First-principles data

Ga vacancy with added H near the interface of amorphous SiO2 on β-Ga2O3(-201), 2.5 Å into β-Ga2O3 from interface 1 | HSE (remark: one site in one model; shallow levels aren't counted; includes a wider rearrangement of the stack) | stable charge state q for E_F at valence-band maximum of β-Ga2O3 2 e | stable charge with the Fermi level at the CBM of β-Ga2O3 -2 e